Q: What does RPBE at r2SCAN's lattice give for the vacancy–N complex (VO–NO) in rutile GeO₂ (defect charge -1, C1 point symmetry)?
A: The mean distance from N to 3 Ge neighbours (for the defect's N) is 1.830 Å.